Simulation summary

compound & space group & system & method & longest Hg–neighbour distance in the first coordination sphere [Å] & perpendicular strain ε⊥ along the (001) normal [%] \\
\hline
Cd4Hg4S7Se & Pm & +1% biaxial strain in the (001) plane & DFT (PBEsol) & 2.647 & -1.151 \\